We ran r²SCAN+SOC on FeV₂ [I4/mmm] (remark: doubtful) and found that its total magnetic moment per atom is 0.09 Bohr magnetons per atom.